DFT results

r2SCAN+rVV10 gives the reaction RuO4 → RuO4* (between the inhibitors) at a full inhibitor layer of benzotriazole (bound by benzotriazole → C6H4N3* + ½ H2; 5.0 per nm²), less one molecule per cell, on pristine (100) surface of TiN (A = 1.78 nm² per cell) (remark: not checked against measurements; the top may be a constrained point on the way into the layer) an E_TS − E(separated reactants) of 0.15 eV.

optB88-vdW//r2SCAN+rVV10 predicts that the reaction CoCp2 → C10H9Co* + H* (by C-H scission; CoCp2 = bis(cyclopentadienyl)cobalt) at a full inhibitor layer of bis(dimethylamino)dimethylsilane (bound by SiMe2(NMe2)2 → SiC6H17N2* + ½ H2; 0.7 per nm²) on bare Co(0001) (1.47 nm² cell) (remark: not checked against measurements; its electronic state is in doubt) has an E_TS − E(separated reactants) of -0.95 eV, an activation energy E_a referenced to the adsorbed state of 0.24 eV and a transition-state energy difference between the inhibited and uninhibited surfaces (inhibited − uninhibited, each at its best site) of 0.07 eV.

HSE06-D3(BJ)//r2SCAN+rVV10 gives the reaction [C4H10O2Si]H* + Ru(EtCp)2 → [C4H10O2Si]Ru(EtCp)* + EtCpH (Ru(EtCp)2 = bis(ethylcyclopentadienyl)ruthenium) at a full inhibitor layer of butyltrihydroxysilane (bound by Si(nBu)(OH)3 + H* → SiC4H11O2* + H2O; 2.8 per nm²) on a-SiO2 slab with 4.1 surface OH per nm² (A = 1.45 nm² per cell) (remark: not checked against measurements; one patch of a glass that a learned potential made; the slab has a lower form) an E_TS − E(separated reactants) of 1.29 eV, an activation energy E_a referenced to the adsorbed state of 2.17 eV, a ΔE_rxn (separated reactants → adsorbed products) of 0.49 eV and a ΔE_r for non-interacting reactants going to non-interacting products of 1.89 eV.

optB88-vdW//r2SCAN+rVV10 predicts that the reaction O-[C3H9Si]* + WCl5 → O-WCl4* + [C3H9Si]Cl at a full inhibitor layer of (dimethylamino)trimethylsilane (bound by SiMe3(NMe2) + H* → SiC3H9* + C2H7N; 2.7 per nm²) on a-Al2O3 slab with 7.2 surface OH per nm² (A = 1.11 nm² per cell) (remark: not checked against measurements; one patch of a glass that a learned potential made; the slab has a lower form) has an E_TS − E(separated reactants) of 0.46 eV, an activation energy E_a referenced to the adsorbed state of 1.34 eV, a ΔE_rxn (separated reactants → adsorbed products) of -1.09 eV and a ΔE_r for non-interacting reactants going to non-interacting products of -0.60 eV.

HSE06-D3(BJ)//r2SCAN+rVV10 predicts that the reaction C6H11O* + H2 → C6H12O + H* at a full inhibitor layer of 3-hexyne (bound by hexyne + H* → C6H11*; 2.5 per nm²) on a-HfO2 slab with 6.7 surface OH per nm² (A = 1.19 nm² per cell) (remark: r2SCAN+rVV10 missed its lab check on layers' densities and losses; a lower path may exist; one patch of a glass that a learned potential made; the reference surface relaxed to a lower form) has an E_TS − E(separated reactants) of 1.50 eV.

optB88-vdW//r2SCAN+rVV10 predicts that the reaction Hf(NEtMe)4 → C12H31HfN4* + H* (by C-H scission; Hf(NEtMe)4 = tetrakis(ethylmethylamido)hafnium) at a full inhibitor layer of acetic acid (bound by AcOH → C2H3O2* + ½ H2; 7.6 per nm²) on bare Ru(0001) (1.57 nm² cell) (remark: not checked against measurements; from a constrained structure, not a true saddle; the inhibitors move aside, over an unknown barrier) has an E_TS − E(separated reactants) of 3.15 eV, an activation energy E_a referenced to the adsorbed state of 4.07 eV and a transition-state energy difference between the inhibited and uninhibited surfaces (inhibited − uninhibited, each at its best site) of 5.78 eV.

r2SCAN+rVV10 predicts that the reaction Hf(NMe2)4 → C8H23HfN4* + H* (by C-H scission; Hf(NMe2)4 = tetrakis(dimethylamido)hafnium) at a full inhibitor layer of 3-hexyne (bound by hexyne → C6H9* + H*; 2.6 per nm²) on bare TiSi2 (C54) (001) (A = 1.57 nm² per cell) (remark: not checked against measurements; the slab has a lower form) has an E_TS − E(separated reactants) of 1.10 eV, an activation energy E_a referenced to the adsorbed state of 1.78 eV and a transition-state energy difference between the inhibited and uninhibited surfaces (inhibited − uninhibited, each at its best site) of 3.56 eV.

rev-vdW-DF2 on r2SCAN+rVV10 geometries predicts that the reaction P-O + NH3 → P-NH2 + H-O of one molecule with one P-O bond in BPSG with an atomic ratio B:P:Si = 3:2:14 (modeled as Si28B6P4O75) (3 typical bonds, averaged) (remark: barely checked against measurements; the glass is a bond-switching model; probably about 0.2 eV too low, to judge by coupled cluster on molecules; at some sites a higher saddle may lie on the way; at some sites the H passes by way of another atom) has a TS energy (relative to the isolated molecule and bare glass) of 1.42 eV.

r2SCAN on r2SCAN+rVV10 geometries predicts that the reaction Si-CH3 + H2O → Si-OH + CH4 of one molecule with one Si-CH3 bond in Si27C18O45H54 model of organosilicate glass (SiCOH) with a methyl-to-silicon ratio of 2:3 (lowest located in a site search for this bond type) (remark: barely checked against measurements; the glass is a bond-switching model; probably about 0.2 eV too low, to judge by coupled cluster on molecules) has a TS energy (relative to the isolated molecule and bare glass) of 1.73 eV.

r2SCAN+rVV10 gives the reaction Hf-O + HCl → Hf-Cl + H-O of one molecule with one Hf-O bond in a-HfSiO4 (at one representative 2.16 Å Hf–O bond, attacked Hf coordinated by 7 O, leaving O by 1 Si and 2 Hf at 91° and 137° to that bond) (remark: barely checked against measurements; a learned potential made the glass; probably about 0.2 eV too low, to judge by coupled cluster on molecules; the search is unsure in glasses with a metal; the attacked bond doesn't fully break) a TS energy (relative to the isolated molecule and bare glass) of 0.40 eV and a reaction barrier measured from the molecule's most stable state beside the bond of 0.41 eV.

rev-vdW-DF2//r2SCAN+rVV10 predicts that the reaction N-H* + MoO2Br2 → N-MoO2Br* + HBr at a full inhibitor layer of acetylacetone (enol) (bound by Hacac + NH2* → C5H7O2* + NH3; 3.4 per nm²) on amorphous Si3N4 surface with 4.3 NH2 nm⁻² and 4.3 NH nm⁻² (A = 1.16 nm² per cell) (remark: not checked against measurements; a higher saddle may lie on the way; an unconfirmed saddle; its edge-sharing tetrahedra may be unusually reactive; one patch of a glass that a learned potential made; the slab has a lower form) has an E_TS − E(separated reactants) of 1.63 eV, an activation energy E_a referenced to the adsorbed state of 2.45 eV and a transition-state energy difference between the inhibited and uninhibited surfaces (inhibited − uninhibited, each at its best site) of 2.37 eV.

rev-vdW-DF2//r2SCAN+rVV10 gives the reaction [C4H10O3P]H* + Hf(NMe2)4 → [C4H10O3P]Hf(NMe2)3* + HNMe2 (Hf(NMe2)4 = tetrakis(dimethylamido)hafnium) at a full inhibitor layer of butylphosphonic acid (bound by BuPO3H2 → PC4H10O3* + ½ H2; 5.4 per nm²) on clean W(110) (A = 1.48 nm² per cell) (remark: not checked against measurements; from a constrained structure, not a true saddle) an E_TS − E(separated reactants) of 4.72 eV and an activation energy E_a referenced to the adsorbed state of 5.36 eV.

optB88-vdW//r2SCAN+rVV10 predicts that the reaction [C5H7O2]* + Ru(tmm)(CO)3 → [C5H7O2]Ru(tmm)(CO)2* + CO (Ru(tmm)(CO)3 = tricarbonyl(trimethylenemethane)ruthenium) at a full inhibitor layer of acetylacetone (enol) (bound by Hacac + OH* → C5H7O2* + H2O; 2.0 per nm²), less one molecule per cell, on a-TiO2 slab with 4.1 surface OH per nm² (A = 1.46 nm² per cell) (remark: not checked against measurements; an unconfirmed saddle; one patch of a glass that a learned potential made) has an E_TS − E(separated reactants) of 1.04 eV and an activation energy E_a referenced to the adsorbed state of 2.01 eV.

optB88-vdW//r2SCAN+rVV10 gives the reaction Ru(tmm)(CO)3 → Ru(tmm)(CO)2* + CO* (Ru(tmm)(CO)3 = tricarbonyl(trimethylenemethane)ruthenium) at a full inhibitor layer of trichloro(propyl)silane (bound by Si(nPr)Cl3 → SiC3H7Cl2* + Cl*; 2.0 per nm²), less one molecule per cell, on clean Cu(111) (A = 1.48 nm² per cell) (remark: not checked against measurements; a higher saddle may lie on the way; the inhibitors move aside, over an unknown barrier) an E_TS − E(separated reactants) of -0.19 eV, an activation energy E_a referenced to the adsorbed state of 0.44 eV and a transition-state energy difference between the inhibited and uninhibited surfaces (inhibited − uninhibited, each at its best site) of -0.15 eV.

r2SCAN+rVV10 predicts that the reaction [C4H9O3P]H* + Ru(EtCp)2 → [C4H9O3P]Ru(EtCp)* + EtCpH (Ru(EtCp)2 = bis(ethylcyclopentadienyl)ruthenium) at a full inhibitor layer of butylphosphonic acid (bound by BuPO3H2 + OH* → PC4H10O3* + H2O; 5.6 per nm²), less one molecule per cell, on Cu2O(100) with 5.6 bridging OH per nm² (a model of copper's native oxide) (1.43 nm² cell) (remark: not checked against measurements; from a constrained structure, not a true saddle; the reference layer relaxed to a lower form) has an E_TS − E(separated reactants) of 4.43 eV and an activation energy E_a referenced to the adsorbed state of 5.17 eV.

rev-vdW-DF2 on r2SCAN+rVV10 geometries predicts that the reaction Si-O + NH3 → Si-NH2 + H-O of one molecule with one Si-O bond in a-Al2SiO5 (one reaction site chosen for a low transition state: 1.57 Å bond, attacked Si 4-fold coordinated by O, leaving O linked to 1 Si and 1 Al at 147° from the bond) (remark: barely checked against measurements; a learned potential made the glass; other bonds change too; probably about 0.2 eV too low, to judge by coupled cluster on molecules; the search is unsure in glasses with a metal; the attacked bond doesn't fully break) has a TS energy (relative to the isolated molecule and bare glass) of 0.71 eV.

optB88-vdW//r2SCAN+rVV10 gives the reaction Ru(tmm)(CO)3 → Ru(tmm)(CO)2* + CO (Ru(tmm)(CO)3 = tricarbonyl(trimethylenemethane)ruthenium) at a full inhibitor layer of acetic acid (bound by AcOH + OH* → C2H3O2* + H2O; 4.1 per nm²), less one molecule per cell, on amorphous MoO3 with 4.1 OH/nm² (model of the native oxide on Mo) (A = 1.46 nm² per cell) (remark: not checked against measurements; a structure isn't fully relaxed; from a constrained structure, not a true saddle; one patch of a glass that a learned potential made; the reference layer relaxed to a lower form) an E_TS − E(separated reactants) of 0.98 eV, an activation energy E_a referenced to the adsorbed state of 1.70 eV and a transition-state energy difference between the inhibited and uninhibited surfaces (inhibited − uninhibited, each at its best site) of 0.08 eV.

PBE0-D3(BJ) on r2SCAN+rVV10 geometries gives the reaction P-O + HF → P-F + H-O of one molecule with one P-O bond in phosphosilicate glass with one P to eight Si (modelled as Si32P4O74) (at one 1.58 Å bond picked for a low transition state, with the attacked P bonded to 4 O, and the leaving O to 2 P at an angle of 132° to the bond) (remark: barely checked against measurements; the glass is a bond-switching model; other bonds change too; probably about 0.2 eV too low, to judge by coupled cluster on molecules; the highest of 3 saddles; the H passes by way of another atom; a higher saddle may lie on the way) a TS energy (relative to the isolated molecule and bare glass) of 0.54 eV.

optB88-vdW//r2SCAN+rVV10 predicts that the reaction O-H* + MoO2Cl2 → O-MoO2Cl* + HCl at a full inhibitor layer of (dimethylamino)trimethylsilane (bound by SiMe3(NMe2) + H* → SiC3H9* + C2H7N; 3.0 per nm²) on hydroxylated monoclinic ZrO2(-111), with 4.5 bridging OH per nm² (1.33 nm² cell) (remark: not checked against measurements; from a constrained structure, not a true saddle; the top may be a constrained point on the way into the layer) has an E_TS − E(separated reactants) of 0.83 eV and a transition-state energy difference between the inhibited and uninhibited surfaces (inhibited − uninhibited, each at its best site) of 2.69 eV.

rev-vdW-DF2//r2SCAN+rVV10 gives the reaction MoCl5 → MoCl4* + Cl* at a full inhibitor layer of butylphosphonic acid (bound by BuPO3H2 → PC4H10O3* + ½ H2; 5.9 per nm²), less one molecule per cell, on clean Mo(110) (A = 1.54 nm² per cell) (remark: not checked against measurements; an unconfirmed saddle; the inhibitors move aside, over an unknown barrier; the reference layer relaxed to a lower form) an E_TS − E(separated reactants) of -0.43 eV.

rev-vdW-DF2 on r2SCAN+rVV10 geometries gives the reaction Ge-O + HF → Ge-F + H-O of one molecule with one Ge-O bond in a-GeO2 (3 typical bonds, averaged) (remark: barely checked against measurements; a learned potential made the glass; probably about 0.2 eV too low, to judge by coupled cluster on molecules; at some sites the attacked bond doesn't fully break) a TS energy (relative to the isolated molecule and bare glass) of 0.49 eV and a reaction barrier measured from the molecule's most stable state beside the bond of 0.88 eV.

rev-vdW-DF2//r2SCAN+rVV10 gives the reaction Ru(tmm)(CO)3 → C7H5O3Ru* + H* (by C-H scission; Ru(tmm)(CO)3 = tricarbonyl(trimethylenemethane)ruthenium) at a full inhibitor layer of ethanol (bound by EtOH → C2H5O* + ½ H2; 4.2 per nm²), less one molecule per cell, on clean Pt(111) (A = 1.67 nm² per cell) (remark: not checked against measurements) an E_TS − E(separated reactants) of 0.73 eV, an activation energy E_a referenced to the adsorbed state of 1.29 eV, a transition-state energy difference between the inhibited and uninhibited surfaces (inhibited − uninhibited, each at its best site) of 3.05 eV and a ΔE_rxn (separated reactants → adsorbed products) of 0.29 eV.

r2SCAN+rVV10 predicts that the reaction Si-Si + HF → Si-F + H-Si of one molecule with one Si-Si bond in hydrogenated amorphous silicon carbide (a-SiC:H, 42 at.% H, Si40C44H60 cell) (single representative site, bond length 2.4 Å, nearest neighbors 1 H, 1 C and 2 Si for the attacked Si and 3 C and 1 Si for the leaving Si, whose other bonds lie at 89°, 111° and 119° to the breaking bond) (remark: barely checked against measurements; the glass is a bond-switching model; other bonds change too; probably about 0.2 eV too low, to judge by coupled cluster on molecules; the highest of 2 saddles) has a TS energy (relative to the isolated molecule and bare glass) of 1.51 eV and a reaction barrier measured from the molecule's most stable state beside the bond of 2.02 eV.

r2SCAN+rVV10 gives the reaction Si-N + H2O → Si-OH + H-N of one molecule with one Si-N bond in a-Si2N2O (lowest located in a site search for this bond type) (remark: barely checked against measurements; a learned potential made the glass; probably about 0.2 eV too low, to judge by coupled cluster on molecules) a TS energy (relative to the isolated molecule and bare glass) of -0.06 eV.

PBE0-D3(BJ) on r2SCAN+rVV10 geometries predicts that the reaction S-S + HF → S-F + H-S of one molecule with one S-S bond in a-GeS2 (at one 2.06 Å bond picked for a low transition state, with the attacked S bonded to 2 S, and the leaving S to 1 S and 1 Ge at an angle of 96° to the bond) (remark: barely checked against measurements; a learned potential made the glass; other bonds change too; probably about 0.2 eV too low, to judge by coupled cluster on molecules) has a TS energy (relative to the isolated molecule and bare glass) of 2.15 eV and a reaction barrier measured from the molecule's most stable state beside the bond of 2.40 eV.

RPBE//r2SCAN+rVV10 predicts that the etch step (*Si)SiCl3 + Cl(g) → *Si• + SiCl4(g) (Cl• breaking the last Si-Si back bond) on Si(111):H with one H per top Si (surface area of 1.15 nm² per cell) (remark: r2SCAN+rVV10 missed its lab check on barriers; a barrierless path may exist; a lower path may exist; semilocal DFT tends to lower or remove radicals' barriers; the saddle covers only part of the step; the saddle may be that of another motion; without the halogen atom's spin-orbit coupling) has a transition-state energy vs. reactants at infinite separation of -0.25 eV.

rev-vdW-DF2 on r2SCAN+rVV10 geometries predicts that the reaction B-N + HF → B-F + H-N of one molecule with one B-N bond in non-crystalline SiBCN with 8 atom % H (represented by Si28B24N54C8H10) (at one 1.45 Å bond picked for a low transition state and for a low product, with the attacked B bonded to 3 N, and the leaving N to 1 H and 2 B at angles of 104° and 118° to the bond) (remark: barely checked against measurements; the glass is a bond-switching model; this glass's gap and easiest reactions may be those of defects; probably about 0.2 eV too low, to judge by coupled cluster on molecules; the highest of 2 saddles; the attacked bond doesn't fully break) has a TS energy (relative to the isolated molecule and bare glass) of -0.49 eV and a reaction barrier measured from the molecule's most stable state beside the bond of 0.18 eV.

rev-vdW-DF2 on r2SCAN+rVV10 geometries gives the reaction Si-F + H2 → Si-H + HF of one molecule with one Si-F bond in fluorosilicate glass (SiOF) with 7% F (modelled as Si36F8O68) (at one 1.59 Å bond picked for a low transition state, with the attacked Si bonded to F at 1.59, O at 1.60, O at 1.60 and O at 1.62 Å, and the leaving F to 1 Si) (remark: barely checked against measurements; the glass is a bond-switching model; probably about 0.2 eV too low, to judge by coupled cluster on molecules) a TS energy (relative to the isolated molecule and bare glass) of 2.35 eV and a reaction barrier measured from the molecule's most stable state beside the bond of 2.48 eV.